Relaxed structures from a DFT study of Co substituting for Si at the (114)[1-10] symmetric tilt grain boundary in C11b WSi2

They can include metastable forms and reference structures, such as a clean host or a free molecule. Learned potentials proposed many of the starting structures, and made any amorphous part.

A slab (CoSi95W48, net moment 1.2 μB), relaxed in r2SCAN with the first 24 atoms held:
144
Lattice="6.8128 -5.9878 0 6.8128 5.9878 0 0 0 37.21" pbc="T T F"
Si 1.984 0.124 16.901
Si 6.526 0.124 16.901
Si 11.068 0.124 16.901
Si 6.538 -2.527 17.208
Si 4.267 3.461 17.208
Si 8.809 3.461 17.208
W 6.48 -5.102 17.763
W 4.209 0.886 17.763
W 8.751 0.886 17.763
Si 4.564 -1.54 18.155
Si 9.106 -1.54 18.155
Si 6.835 4.448 18.155
Si 7.688 -3.392 19.041
Si 5.416 2.596 19.041
Si 9.958 2.596 19.041
W 2.389 -0.975 19.374
W 6.931 -0.975 19.374
W 11.473 -0.975 19.374
Si 2.749 1.519 19.88
Si 7.291 1.519 19.88
Si 11.833 1.519 19.88
Si 4.812 -1.76 20.519
Si 9.355 -1.76 20.519
Si 7.083 4.228 20.519
Si 6.554 -5.511 6.496
Si 4.282 0.477 6.496
Si 8.825 0.477 6.496
W 2.011 0.802 7.521
W 6.553 0.802 7.521
W 11.095 0.802 7.521
Si 1.99 -1.669 7.926
Si 6.532 -1.669 7.926
Si 11.074 -1.669 7.926
Si 6.547 -4.017 8.267
Si 4.276 1.97 8.267
Si 8.818 1.97 8.267
W 4.269 -0.77 8.922
W 8.811 -0.77 8.922
W 6.54 5.218 8.922
Si 4.272 -3.313 9.293
Si 8.814 -3.313 9.293
Si 6.543 2.675 9.293
Si 1.999 0.069 9.886
Si 6.541 0.069 9.886
Si 11.083 0.069 9.886
W 6.542 -2.484 10.413
W 4.271 3.503 10.413
W 8.813 3.503 10.413
Si 6.541 -5.044 10.832
Si 4.27 0.944 10.832
Si 8.812 0.944 10.832
Si 4.271 -1.64 11.351
Si 8.812 -1.64 11.351
Si 6.542 4.347 11.351
W 8.813 -4.191 11.863
W 6.542 1.797 11.863
W 11.084 1.797 11.863
Si 2 -0.769 12.36
Si 6.542 -0.769 12.36
Si 11.083 -0.769 12.36
Si 6.542 -3.347 12.845
Si 4.271 2.641 12.845
Si 8.813 2.641 12.845
W 4.27 0.079 13.333
W 8.812 0.079 13.333
W 13.354 0.079 13.333
Si 4.269 -2.494 13.857
Si 8.811 -2.494 13.857
Si 6.54 3.494 13.857
Si 2.001 0.923 14.329
Si 6.543 0.923 14.329
Si 11.084 0.923 14.329
W 1.998 -1.629 14.84
W 6.54 -1.629 14.84
W 11.082 -1.629 14.84
Si 6.549 -4.224 15.323
Si 4.278 1.764 15.323
Si 8.82 1.764 15.322
Si 4.258 -0.766 15.773
Si 8.8 -0.766 15.772
Si 6.529 5.222 15.772
W 4.295 -3.345 16.298
W 8.837 -3.345 16.298
W 6.567 2.643 16.297
W 7.211 -5.219 20.922
W 4.939 0.767 20.919
W 9.482 0.768 20.921
Si 7.104 -2.657 21.416
Si 4.833 3.326 21.406
Si 9.376 3.328 21.409
Si 2.625 -0.078 21.882
Si 7.164 -0.078 21.884
Si 11.707 -0.077 21.881
W 4.87 -3.505 22.37
W 9.414 -3.505 22.367
W 7.143 2.481 22.357
Si 4.889 -0.915 22.927
Si 9.427 -0.918 22.92
Si 7.158 5.073 22.922
Si 7.147 -4.354 23.369
Si 4.878 1.629 23.364
Si 9.417 1.63 23.365
W 2.62 -1.787 23.856
W 7.161 -1.789 23.859
W 4.885 4.201 23.852
Si 2.613 0.766 24.373
Si 7.155 0.762 24.374
Si 11.695 0.77 24.375
Si 9.42 -2.643 24.849
Si 7.153 3.346 24.833
Si 4.895 -2.64 24.856
W 4.884 -0.075 25.35
W 0.344 -0.062 25.355
W 9.433 -0.075 25.354
Si 7.163 -3.488 25.879
Si 4.874 2.471 25.857
Si 9.432 2.483 25.857
Si 2.629 -0.921 26.385
Si 11.696 -0.927 26.364
Si 7.152 -0.851 26.494
W 7.157 1.687 26.749
W 2.61 1.636 26.803
W 11.69 1.634 26.814
Si 4.883 -1.797 27.336
Si 9.409 -1.814 27.318
Si 7.145 4.193 27.307
Si 7.16 -5.191 27.936
Si 9.368 0.748 27.92
Si 5.076 0.81 28.052
W 7.157 -2.633 28.311
W 9.407 3.344 28.284
W 4.862 3.359 28.27
Si 2.658 0.037 28.898
Si 11.689 0.056 28.926
Co 7.266 0.221 29.005
Si 7.031 2.419 29.234
Si 4.86 -3.551 29.278
Si 9.432 -3.576 29.26
W 4.889 -1.11 29.718
W 9.475 -1.139 29.703
W 7.18 4.875 29.688
Si 7.177 -1.298 30.623
Si 2.619 -1.397 30.727
Si 11.738 -1.395 30.739

A slab (CoSi95W48, net moment 1.6 μB), relaxed in r2SCAN with the first 24 atoms held:
144
Lattice="6.8128 -5.9878 0 6.8128 5.9878 0 0 0 37.21" pbc="T T F"
Si 1.984 0.124 16.901
Si 6.526 0.124 16.901
Si 11.068 0.124 16.901
Si 6.538 -2.527 17.208
Si 4.267 3.461 17.208
Si 8.809 3.461 17.208
W 6.48 -5.102 17.763
W 4.209 0.886 17.763
W 8.751 0.886 17.763
Si 4.564 -1.54 18.155
Si 9.106 -1.54 18.155
Si 6.835 4.448 18.155
Si 7.688 -3.392 19.041
Si 5.416 2.596 19.041
Si 9.958 2.596 19.041
W 2.389 -0.975 19.374
W 6.931 -0.975 19.374
W 11.473 -0.975 19.374
Si 2.749 1.519 19.88
Si 7.291 1.519 19.88
Si 11.833 1.519 19.88
Si 4.812 -1.76 20.519
Si 9.355 -1.76 20.519
Si 7.083 4.228 20.519
Si 6.622 -5.225 6.418
Si 8.858 0.43 6.487
Si 4.316 0.454 6.475
Co 8.03 -2.904 7.173
W 2.074 0.722 7.486
W 11.131 0.831 7.51
W 6.57 0.858 7.508
Si 1.957 -1.715 7.942
Si 6.413 -1.582 7.943
Si 11.082 -1.638 7.875
Si 4.302 1.996 8.213
Si 8.836 1.916 8.284
Si 6.494 -4.132 8.465
W 4.26 -0.771 8.943
W 8.799 -0.801 8.891
W 6.545 5.264 8.931
Si 8.87 -3.364 9.331
Si 4.26 -3.292 9.288
Si 6.543 2.684 9.29
Si 2.003 0.064 9.894
Si 6.543 0.091 9.875
Si 11.061 0.072 9.882
W 6.543 -2.483 10.425
W 4.27 3.506 10.392
W 8.81 3.502 10.412
Si 4.281 0.941 10.84
Si 8.811 0.946 10.828
Si 6.544 -5.055 10.871
Si 8.807 -1.634 11.34
Si 6.547 4.352 11.344
Si 4.271 -1.641 11.358
W 8.817 -4.189 11.862
W 6.545 1.803 11.861
W 11.081 1.794 11.864
Si 2.001 -0.771 12.363
Si 6.542 -0.764 12.359
Si 11.085 -0.773 12.358
Si 6.541 -3.342 12.848
Si 4.274 2.643 12.839
Si 8.815 2.636 12.848
W 4.27 0.08 13.335
W 8.813 0.08 13.33
W 13.355 0.078 13.338
Si 4.269 -2.495 13.859
Si 8.812 -2.493 13.857
Si 6.541 3.494 13.857
Si 2.002 0.922 14.334
Si 6.543 0.925 14.328
Si 11.083 0.924 14.329
W 1.999 -1.629 14.839
W 6.54 -1.628 14.839
W 11.081 -1.628 14.836
Si 6.549 -4.224 15.324
Si 4.279 1.765 15.322
Si 8.82 1.763 15.323
Si 4.258 -0.766 15.775
Si 8.799 -0.765 15.772
Si 6.529 5.221 15.776
W 4.295 -3.345 16.298
W 8.838 -3.344 16.298
W 6.566 2.643 16.298
W 7.21 -5.219 20.923
W 4.938 0.768 20.922
W 9.482 0.768 20.923
Si 7.103 -2.66 21.406
Si 4.833 3.327 21.407
Si 9.375 3.327 21.407
Si 2.622 -0.077 21.881
Si 7.166 -0.077 21.88
Si 11.709 -0.077 21.881
W 4.87 -3.503 22.368
W 9.413 -3.503 22.368
W 7.142 2.485 22.366
Si 4.887 -0.914 22.92
Si 9.43 -0.914 22.921
Si 7.159 5.073 22.924
Si 7.147 -4.355 23.365
Si 4.877 1.633 23.364
Si 9.417 1.633 23.364
W 2.617 -1.787 23.861
W 7.161 -1.79 23.856
W 4.892 4.202 23.861
Si 2.609 0.773 24.375
Si 7.153 0.769 24.374
Si 11.697 0.773 24.376
Si 4.887 -2.641 24.847
Si 9.426 -2.642 24.846
Si 7.157 3.341 24.849
W 4.886 -0.066 25.348
W 9.426 -0.066 25.349
W 0.343 -0.064 25.355
Si 7.156 -3.492 25.872
Si 4.881 2.483 25.866
Si 9.432 2.483 25.867
Si 2.607 -0.92 26.371
Si 7.156 -0.898 26.392
Si 11.705 -0.92 26.372
W 2.619 1.642 26.808
W 11.696 1.642 26.809
W 7.158 1.652 26.801
Si 4.876 -1.786 27.298
Si 9.437 -1.788 27.297
Si 7.156 4.187 27.321
Si 7.157 -5.168 27.933
Si 4.921 0.833 27.934
Si 9.394 0.834 27.936
W 7.157 -2.611 28.258
W 4.87 3.375 28.296
W 9.442 3.376 28.297
Si 2.624 0.096 28.906
Si 11.693 0.101 28.912
Si 7.159 -0.067 29.057
Si 4.981 -3.496 29.303
Si 9.328 -3.5 29.302
Si 7.157 2.388 29.25
W 4.812 -1.038 29.629
W 9.51 -1.043 29.629
W 7.161 4.877 29.696
Si 2.587 -1.331 30.734
Si 11.736 -1.336 30.732

A slab (CoSi95W48, net moment 2 μB), relaxed in r2SCAN with the first 24 atoms held:
144
Lattice="6.8128 -5.9878 0 6.8128 5.9878 0 0 0 37.21" pbc="T T F"
Si 1.984 0.124 16.901
Si 6.526 0.124 16.901
Si 11.068 0.124 16.901
Si 6.538 -2.527 17.208
Si 4.267 3.461 17.208
Si 8.809 3.461 17.208
W 6.48 -5.102 17.763
W 4.209 0.886 17.763
W 8.751 0.886 17.763
Si 4.564 -1.54 18.155
Si 9.106 -1.54 18.155
Si 6.835 4.448 18.155
Si 7.688 -3.392 19.041
Si 5.416 2.596 19.041
Si 9.958 2.596 19.041
W 2.389 -0.975 19.374
W 6.931 -0.975 19.374
W 11.473 -0.975 19.374
Si 2.749 1.519 19.88
Si 7.291 1.519 19.88
Si 11.833 1.519 19.88
Si 4.812 -1.76 20.519
Si 9.355 -1.76 20.519
Si 7.083 4.228 20.519
Si 6.554 -5.511 6.496
Si 4.283 0.477 6.496
Si 8.825 0.477 6.496
W 2.011 0.802 7.521
W 6.553 0.802 7.521
W 11.095 0.802 7.521
Si 1.989 -1.669 7.926
Si 6.531 -1.669 7.926
Si 11.073 -1.669 7.926
Si 6.547 -4.018 8.267
Si 4.276 1.97 8.267
Si 8.818 1.97 8.267
W 4.269 -0.77 8.922
W 8.811 -0.77 8.922
W 6.54 5.218 8.922
Si 4.272 -3.313 9.293
Si 8.814 -3.313 9.293
Si 6.543 2.674 9.293
Si 1.999 0.069 9.886
Si 6.541 0.069 9.886
Si 11.083 0.069 9.886
W 6.542 -2.485 10.413
W 4.271 3.503 10.413
W 8.813 3.503 10.413
Si 6.541 -5.044 10.832
Si 4.27 0.944 10.832
Si 8.812 0.944 10.832
Si 4.27 -1.64 11.351
Si 8.812 -1.64 11.351
Si 6.542 4.347 11.351
W 8.813 -4.191 11.863
W 6.542 1.796 11.863
W 11.084 1.797 11.863
Si 2 -0.769 12.36
Si 6.541 -0.769 12.36
Si 11.083 -0.769 12.36
Si 6.542 -3.347 12.845
Si 4.271 2.641 12.845
Si 8.813 2.641 12.845
W 4.27 0.079 13.333
W 8.812 0.079 13.333
W 13.354 0.079 13.333
Si 4.269 -2.494 13.857
Si 8.811 -2.494 13.857
Si 6.54 3.494 13.857
Si 2.001 0.923 14.329
Si 6.543 0.923 14.329
Si 11.084 0.923 14.329
W 1.998 -1.629 14.84
W 6.54 -1.629 14.84
W 11.082 -1.629 14.84
Si 6.549 -4.224 15.323
Si 4.278 1.764 15.323
Si 8.82 1.764 15.323
Si 4.258 -0.766 15.773
Si 8.8 -0.766 15.773
Si 6.529 5.222 15.773
W 4.296 -3.345 16.298
W 8.837 -3.345 16.298
W 6.566 2.643 16.298
W 7.21 -5.221 20.921
W 4.94 0.768 20.922
W 9.481 0.768 20.922
Si 7.104 -2.663 21.406
Si 4.833 3.328 21.409
Si 9.375 3.328 21.409
Si 2.622 -0.078 21.882
Si 7.165 -0.08 21.881
Si 11.709 -0.077 21.881
W 4.873 -3.504 22.366
W 9.411 -3.504 22.366
W 7.142 2.484 22.366
Si 4.886 -0.916 22.919
Si 9.431 -0.916 22.919
Si 7.159 5.079 22.932
Si 7.148 -4.354 23.373
Si 4.874 1.634 23.363
Si 9.42 1.635 23.364
W 2.624 -1.791 23.859
W 7.161 -1.792 23.858
W 4.885 4.197 23.859
Si 2.604 0.77 24.375
Si 7.153 0.775 24.365
Si 11.703 0.77 24.375
Si 4.892 -2.646 24.845
Si 9.422 -2.646 24.846
Si 7.157 3.347 24.855
W 0.343 -0.085 25.335
W 4.874 -0.063 25.346
W 9.438 -0.063 25.346
Si 7.157 -3.555 25.916
Si 4.881 2.492 25.868
Si 9.432 2.491 25.867
Si 7.155 -0.899 26.332
Si 2.58 -0.916 26.387
Si 11.731 -0.915 26.388
W 2.62 1.643 26.8
W 11.695 1.643 26.801
W 7.157 1.654 26.789
Si 4.868 -1.788 27.295
Si 9.444 -1.788 27.294
Si 7.157 4.236 27.368
Si 4.856 0.792 27.907
Si 9.459 0.791 27.907
W 7.155 -2.498 28.26
W 4.862 3.332 28.309
W 9.449 3.332 28.305
Co 7.164 -5.005 28.48
Si 2.535 -0.019 28.853
Si 11.783 -0.011 28.86
Si 7.158 0.055 28.88
Si 5.045 -3.549 29.234
Si 9.263 -3.549 29.234
Si 7.156 2.385 29.239
W 4.881 -1.082 29.678
W 9.437 -1.082 29.677
W 7.159 4.768 29.789
Si 2.648 -1.4 30.738
Si 11.67 -1.4 30.74
Si 7.159 -1.295 30.759
